| Compound | Method | Remark | Result | observed |
|---|---|---|---|---|
| BaCu2O2(100) (I41/amd)/Ag2SO4(001) (Fddd) stack | r²SCAN+rVV10 | - | work of separation 1.08 J/m²; shortest interatomic distance across the interface 1.91 Å; interfacial dipole shift -1.96 eV | - |
| Pnma SrZrO3(001) on Pnma LaLuO3(100) | r²SCAN+rVV10 with HSE06 band edges | - | valence band offset Ev(SrZrO3) − Ev(LaLuO3) -0.352 eV; conduction band offset Ec(SrZrO3) − Ec(LaLuO3) -1.60 eV | - |
| Mo0.75W0.25Se2 on PtSeS | r²SCAN+rVV10 | - | binding energy between the layers 16.2 meV/Å^2; interlayer distance 3.40 Å; dipole-induced potential step at the interface -0.142 eV | - |
| Er(0001) (P63/mmc)/PbSe(100) (Fm-3m) stack | r²SCAN+rVV10 | - | shortest interatomic distance across the interface 2.80 Å; interfacial dipole shift -1.07 eV | - |
| MoTe2(0001) (P63/mmc)/InSe(0001) (P-6m2) stack | r²SCAN+rVV10 | - | work of separation 0.250 J/m²; shortest interatomic distance across the interface 3.74 Å; interfacial dipole shift -0.0872 eV | - |
| film of Mg on GaSb(100) | r²SCAN with HSE06 band edges | this method failed a lab check: a barrier's change between two contacts on one III–V crystal; this method failed a lab check: a barrier's change between two nitrides or other such compounds on Si or Ge | n-type Schottky barrier height 0.275 eV; p-type Schottky barrier height 0.263 eV | Mg on GaSb: Schottky barrier for electrons 0.3 eV (300 K, n-type; average where reported values spread) |
| Fm-3m NbN(100) on Cmcm YBO3(100) | r²SCAN+rVV10 with HSE06 band edges | this method failed a lab check: a barrier's change between two metals on one substrate | n-type Schottky barrier height 2.89 eV; p-type Schottky barrier height 4.23 eV | - |
| Ta2Si(101) (I4/mcm)/YPd3(100) (Pm-3m) stack, coincidence cell 2 | r²SCAN+rVV10 | - | work of separation 4.27 J/m²; shortest interatomic distance across the interface 2.31 Å; contact potential difference -0.685 eV | - |
| LaBr3(10-11) (P63/m) with a MoTe2(001) (P21/m) overlayer | r²SCAN+rVV10 with HSE06 band edges | this method failed a lab check: a barrier's change between two metals on one substrate | n-type Schottky barrier height 1.56 eV; p-type Schottky barrier height 2.85 eV | - |
| WSe2(0001) (P63/mmc)/PdF4(100) (Fdd2) stack, coincidence cell 2 | r²SCAN+rVV10 | - | work of separation 0.868 J/m²; shortest interatomic distance across the interface 2.66 Å; interfacial dipole shift -4.97 eV | - |
| P21/m PbTi3O7(001) on F-43m BAs(111)B | r²SCAN+rVV10 with HSE06 band edges | - | valence band offset Ev(PbTi3O7) − Ev(BAs) -2.88 eV; conduction band offset Ec(PbTi3O7) − Ec(BAs) -1.35 eV | - |
| Pm-3m VRh3(110) on Pnma Na2S5(011) | r²SCAN+rVV10 | - | shortest interatomic distance across the interface 2.25 Å; interfacial dipole shift 0.595 eV | - |
| Mn5Si3-type Y5Si3 | r2SCAN | - | ΔEf -0.78 eV/atom | - |
| LaOCl on MoSeTe | r²SCAN+rVV10 with HSE06 band edges | this method failed a lab check: barrier for holes | valence band offset Ev(MoSeTe) − Ev(LaOCl) 3.08 eV | - |
| CaB2O4(001) (Pbcn) with a TmAu(110) (Pm-3m) overlayer | r²SCAN+rVV10 with HSE06 band edges | this method failed a lab check: a barrier's change between two metals on one substrate; 4f levels left out | n-type Schottky barrier height 1.81 eV; p-type Schottky barrier height 5.41 eV | - |
| CuNbO3(110) (C2/m)/PbSe(110) (Fm-3m) heterojunction | r²SCAN+rVV10 with HSE06 band edges | - | valence band offset Ev(CuNbO3) − Ev(PbSe) -1.19 eV; conduction band offset Ec(CuNbO3) − Ec(PbSe) 0.739 eV | - |
| ZrNi3(10-10) (P63/mmc)/LiZn(100) (Fd-3m) stack | r²SCAN+rVV10 | - | work of separation 2.55 J/m²; shortest interatomic distance across the interface 2.29 Å; contact potential difference 1.49 eV | - |
| LaScO3/BaZrO3 on LaSc0.75Lu0.25O3(001) | a dielectric-dependent hybrid with spin–orbit coupling | - | valence band offset Ev(LaScO3) − Ev(BaZrO3) 0.390 eV; calculated band gap Eg of LaScO3 6.13 eV; calculated band gap Eg of BaZrO3 5.31 eV | - |
| TiC(100)/ML GaS | r²SCAN+rVV10 with HSE06 band edges | this method failed a lab check: a barrier's change between two contacts, against spectra | n-type Schottky barrier height 0.695 eV; p-type Schottky barrier height 2.58 eV | - |
| Al(111) (Fm-3m)/Si2N2O(010) (Cmc21) stack, coincidence cell 3 | r²SCAN+rVV10 | - | shortest interatomic distance across the interface 1.86 Å; interfacial dipole shift -1.37 eV | - |
| La4O4Se3(010) (Amm2) with a Cu(111) (Fm-3m) overlayer | r²SCAN+rVV10 with HSE06 band edges | this method failed a lab check: a barrier's change between two metals on one substrate | n-type Schottky barrier height 0.760 eV; p-type Schottky barrier height 1.47 eV | - |
| AgMg(110) in contact with tetragonal zirconia-structured ZrO2(101) | r²SCAN+rVV10 | this method failed a lab check: a work of adhesion's change between two substrates | work of separation 0.950 J/m²; min(W_sep, 2γ_metal) 0.949 J/m²; wetting angle θ 97.4 degrees | - |
| Mg2NF(001) (I41/amd)/ScPtSb(100) (F-43m) heterojunction | r²SCAN+rVV10 with HSE06 band edges | - | valence band offset Ev(Mg2NF) − Ev(ScPtSb) -2.05 eV; conduction band offset Ec(Mg2NF) − Ec(ScPtSb) 0.844 eV | - |
| Ba2ZnBi2(110) (Ibam)/NaYS2(0001) (R-3m) stack | r²SCAN+rVV10 | - | work of separation 0.740 J/m²; shortest interatomic distance across the interface 2.94 Å; interfacial dipole shift 1.57 eV | - |